Calculated properties

With PET-OMat-S (machine-learned potential), we obtain for Pd3Se (Cmcm, no. 63) a lowest ω_opt(Γ) (< 0 if imaginary) of 61.48 cm-1.